Simulation summary

Task: estimate the r²SCAN+rVV10 result for SrCrF<sub>4</sub> (I4/mcm, tetragonal).
Answer: splitting between the lowest and next conduction bands at the conduction band minimum 1.44 eV, minimum energy spacing between the highest and second-highest valence bands near the band edge 0.00 eV, m<sub>h</sub>* along the lightest direction 18.07 m_e, hole effective mass in the heaviest direction 45.38 m_e and energy separation to the next band at the valence band maximum 0.12 eV

Q: What does r²SCAN+U give for Mg4CoV3P16O48 (P-1)?
A: The splitting between the lowest and next conduction bands at the conduction band minimum is 1.05 eV, the minimum interband spacing to the next-higher band over near-edge electron states is 1.05 eV, the energy separation between the CBM and the opposite-spin conduction band edge is 1.64 eV, the m<sub>h</sub>* along the lightest direction is 6.60 m_e, the energy separation to the next band at the valence band maximum is 0.09 eV and the minimum energy spacing between the highest and second-highest valence bands near the band edge is 0.00 eV.

Q: What does r²SCAN give for GaCl3 (Cmce)?
A: The splitting between the lowest and next conduction bands at the conduction band minimum is 0.55 eV, the minimum energy spacing between the highest and second-highest valence bands near the band edge is 0.00 eV, the m<sub>h</sub>* along the lightest direction is 2.78 m_e, the hole effective mass in the heaviest direction is 29.45 m_e, the energy separation between the VBM and the opposite-spin valence band edge is 0.00 eV and the energy separation to the next band at the valence band maximum is 0.02 eV.

Task: estimate the r²SCAN result for MgZn<sub>2</sub>Be<sub>3</sub>S<sub>6</sub> (Pna2<sub>1</sub>, orthorhombic).
Answer: splitting between the lowest and next conduction bands at the conduction band minimum 0.28 eV, minimum energy spacing between the highest and second-highest valence bands near the band edge 0.00 eV, m<sub>h</sub>* along the lightest direction 0.87 m_e, hole effective mass in the heaviest direction 1.63 m_e, energy separation between the VBM and the opposite-spin valence band edge 0.00 eV and energy separation to the next band at the valence band maximum 0.03 eV

Q: What does r²SCAN+rVV10 give for TlHo<sub>3</sub>(AsO<sub>4</sub>)<sub>4</sub> (Pmmn, orthorhombic)?
A: The splitting between the lowest and next conduction bands at the conduction band minimum is 0.31 eV, the minimum energy spacing between the highest and second-highest valence bands near the band edge is 0.00 eV, the m<sub>h</sub>* along the lightest direction is 2.21 m_e, the hole effective mass in the heaviest direction is 7.95 m_e, the energy separation between the VBM and the opposite-spin valence band edge is 0.00 eV and the energy separation to the next band at the valence band maximum is 0.20 eV.

Task: estimate the r²SCAN result for BaSr<sub>2</sub>As<sub>2</sub>S<sub>6</sub> (Cc, monoclinic).
Answer: splitting between the lowest and next conduction bands at the conduction band minimum 0.30 eV, minimum energy spacing between the highest and second-highest valence bands near the band edge 0.00 eV, m<sub>h</sub>* along the lightest direction 1.61 m_e, hole effective mass in the heaviest direction 3.97 m_e, energy separation between the VBM and the opposite-spin valence band edge 0.00 eV and energy separation to the next band at the valence band maximum 0.17 eV

Task: estimate the r²SCAN result for Li<sub>2</sub>SrGeS<sub>4</sub> (I-42m, tetragonal).
Answer: splitting between the lowest and next conduction bands at the conduction band minimum 2.23 eV, minimum energy spacing between the highest and second-highest valence bands near the band edge 0.36 eV, m<sub>h</sub>* along the lightest direction 0.79 m_e, hole effective mass in the heaviest direction 1.42 m_e, energy separation between the VBM and the opposite-spin valence band edge 0.00 eV and energy separation to the next band at the valence band maximum 0.44 eV

Task: estimate the r²SCAN result for ZnBeS<sub>2</sub> (I-42d, tetragonal).
Answer: splitting between the lowest and next conduction bands at the conduction band minimum 0.59 eV, minimum energy spacing between the highest and second-highest valence bands near the band edge 0.00 eV, m<sub>h</sub>* along the lightest direction 0.79 m_e, hole effective mass in the heaviest direction 0.79 m_e, energy separation between the VBM and the opposite-spin valence band edge 0.00 eV and energy separation to the next band at the valence band maximum 0.04 eV

Task: estimate the r²SCAN result for YAuO<sub>2</sub> (R-3m, rhombohedral).
Answer: splitting between the lowest and next conduction bands at the conduction band minimum 1.87 eV, minimum energy spacing between the highest and second-highest valence bands near the band edge 0.48 eV, m<sub>h</sub>* along the lightest direction 0.74 m_e, hole effective mass in the heaviest direction 5.10 m_e, energy separation between the VBM and the opposite-spin valence band edge 0.00 eV and energy separation to the next band at the valence band maximum 0.59 eV

Q: What does r²SCAN give for Sb<sub>2</sub>SiO<sub>5</sub> (Cmc2<sub>1</sub>, orthorhombic)?
A: The splitting between the lowest and next conduction bands at the conduction band minimum is 0.36 eV, the minimum energy spacing between the highest and second-highest valence bands near the band edge is 0.13 eV, the m<sub>h</sub>* along the lightest direction is 2.39 m_e, the hole effective mass in the heaviest direction is 10.03 m_e, the energy separation between the VBM and the opposite-spin valence band edge is 0.00 eV and the energy separation to the next band at the valence band maximum is 0.30 eV.

Q: What does r²SCAN+rVV10 give for Cd(OH)F (P6<sub>3</sub>mc, hexagonal)?
A: The splitting between the lowest and next conduction bands at the conduction band minimum is 2.60 eV, the minimum energy spacing between the highest and second-highest valence bands near the band edge is 0.00 eV, the m<sub>h</sub>* along the lightest direction is 1.99 m_e, the hole effective mass in the heaviest direction is 7.90 m_e, the energy separation between the VBM and the opposite-spin valence band edge is 0.00 eV and the energy separation to the next band at the valence band maximum is 0.00 eV.

Task: estimate the r²SCAN result for Li<sub>2</sub>BeGeS<sub>4</sub> (I-4, tetragonal).
Answer: splitting between the lowest and next conduction bands at the conduction band minimum 1.00 eV, minimum energy spacing between the highest and second-highest valence bands near the band edge 0.19 eV, m<sub>h</sub>* along the lightest direction 0.68 m_e, hole effective mass in the heaviest direction 1.02 m_e, energy separation between the VBM and the opposite-spin valence band edge 0.00 eV and energy separation to the next band at the valence band maximum 0.25 eV

Q: What does r²SCAN+rVV10 give for GaAsO4 (P2/c)?
A: The splitting between the lowest and next conduction bands at the conduction band minimum is 2.97 eV, the minimum energy spacing between the highest and second-highest valence bands near the band edge is 0.13 eV, the m<sub>h</sub>* along the lightest direction is 2.25 m_e, the hole effective mass in the heaviest direction is 10.75 m_e, the energy separation between the VBM and the opposite-spin valence band edge is 0.00 eV and the energy separation to the next band at the valence band maximum is 0.37 eV.

Q: What does r²SCAN give for NaAlSiSe4 (I-4)?
A: The splitting between the lowest and next conduction bands at the conduction band minimum is 1.03 eV, the minimum energy spacing between the highest and second-highest valence bands near the band edge is 0.00 eV, the m<sub>h</sub>* along the lightest direction is 1.23 m_e, the hole effective mass in the heaviest direction is 2.17 m_e, the energy separation between the VBM and the opposite-spin valence band edge is 0.00 eV and the energy separation to the next band at the valence band maximum is 0.19 eV.

Task: estimate the r²SCAN result for Cu<sub>3</sub>GaAl<sub>10</sub>O<sub>18</sub> (C2/m, monoclinic).
Answer: splitting between the lowest and next conduction bands at the conduction band minimum 0.98 eV, minimum energy spacing between the highest and second-highest valence bands near the band edge 0.00 eV, m<sub>h</sub>* along the lightest direction 2.21 m_e, energy separation between the VBM and the opposite-spin valence band edge 0.00 eV and energy separation to the next band at the valence band maximum 0.00 eV

Task: estimate the r²SCAN+rVV10 result for wurtzite BeSe.
Answer: splitting between the lowest and next conduction bands at the conduction band minimum 4.82 eV, minimum energy spacing between the highest and second-highest valence bands near the band edge 0.00 eV, m<sub>h</sub>* along the lightest direction 0.70 m_e, hole effective mass in the heaviest direction 1.15 m_e, energy separation between the VBM and the opposite-spin valence band edge 0.00 eV and energy separation to the next band at the valence band maximum 0.00 eV

Q: What does r²SCAN+rVV10 give for AlAsO<sub>4</sub> (I4<sub>1</sub>md, tetragonal)?
A: The splitting between the lowest and next conduction bands at the conduction band minimum is 2.89 eV, the minimum energy spacing between the highest and second-highest valence bands near the band edge is 0.57 eV, the m<sub>h</sub>* along the lightest direction is 1.25 m_e, the hole effective mass in the heaviest direction is 1.93 m_e, the energy separation between the VBM and the opposite-spin valence band edge is 0.00 eV and the energy separation to the next band at the valence band maximum is 0.64 eV.

Q: What does r²SCAN+rVV10 give for InAsO4 (Pnma)?
A: The splitting between the lowest and next conduction bands at the conduction band minimum is 2.53 eV, the minimum energy spacing between the highest and second-highest valence bands near the band edge is 0.00 eV, the m<sub>h</sub>* along the lightest direction is 2.09 m_e, the hole effective mass in the heaviest direction is 4.50 m_e, the energy separation between the VBM and the opposite-spin valence band edge is 0.00 eV and the energy separation to the next band at the valence band maximum is 0.08 eV.

Task: estimate the r²SCAN+rVV10 result for Sn<sub>3</sub>(SO<sub>4</sub>)<sub>2</sub>(SeO<sub>4</sub>)<sub>4</sub> (P-1, triclinic).
Answer: splitting between the lowest and next conduction bands at the conduction band minimum 1.54 eV, minimum energy spacing between the highest and second-highest valence bands near the band edge 0.00 eV, m<sub>h</sub>* along the lightest direction 5.22 m_e, hole effective mass in the heaviest direction 15.74 m_e, energy separation between the VBM and the opposite-spin valence band edge 0.00 eV and energy separation to the next band at the valence band maximum 0.06 eV

Q: What does r²SCAN+rVV10 give for WZ AlAs?
A: The splitting between the lowest and next conduction bands at the conduction band minimum is 0.36 eV, the minimum energy spacing between the highest and second-highest valence bands near the band edge is 0.00 eV, the m<sub>h</sub>* along the lightest direction is 0.71 m_e, the hole effective mass in the heaviest direction is 1.12 m_e, the energy separation between the VBM and the opposite-spin valence band edge is 0.00 eV and the energy separation to the next band at the valence band maximum is 0.00 eV.

Q: What does r²SCAN+rVV10 give for GaAlO<sub>3</sub> (Pna2<sub>1</sub>, orthorhombic)?
A: The splitting between the lowest and next conduction bands at the conduction band minimum is 2.38 eV, the minimum energy spacing between the highest and second-highest valence bands near the band edge is 0.00 eV, the m<sub>h</sub>* along the lightest direction is 7.61 m_e, the hole effective mass in the heaviest direction is 23.97 m_e, the energy separation between the VBM and the opposite-spin valence band edge is 0.00 eV and the energy separation to the next band at the valence band maximum is 0.02 eV.

Task: estimate the r²SCAN+rVV10 result for Rb<sub>3</sub>Na(TeO<sub>3</sub>)<sub>2</sub> (P-3, trigonal).
Answer: splitting between the lowest and next conduction bands at the conduction band minimum 1.15 eV, minimum energy spacing between the highest and second-highest valence bands near the band edge 0.25 eV, m<sub>h</sub>* along the lightest direction 1.11 m_e, hole effective mass in the heaviest direction 3.56 m_e, energy separation between the VBM and the opposite-spin valence band edge 0.00 eV and energy separation to the next band at the valence band maximum 0.44 eV

Q: What does r²SCAN+rVV10 give for SbAsO5 (C2)?
A: The splitting between the lowest and next conduction bands at the conduction band minimum is 3.08 eV, the minimum energy spacing between the highest and second-highest valence bands near the band edge is 0.03 eV, the m<sub>h</sub>* along the lightest direction is 2.44 m_e, the hole effective mass in the heaviest direction is 7.51 m_e, the energy separation between the VBM and the opposite-spin valence band edge is 0.00 eV and the energy separation to the next band at the valence band maximum is 0.27 eV.

Q: What does r²SCAN+rVV10 give for TlGa<sub>3</sub>(BO<sub>3</sub>)<sub>4</sub> (R-3c, rhombohedral)?
A: The splitting between the lowest and next conduction bands at the conduction band minimum is 1.20 eV, the minimum energy spacing between the highest and second-highest valence bands near the band edge is 0.02 eV, the m<sub>h</sub>* along the lightest direction is 2.50 m_e, the hole effective mass in the heaviest direction is 5.64 m_e, the energy separation between the VBM and the opposite-spin valence band edge is 0.00 eV and the energy separation to the next band at the valence band maximum is 0.20 eV.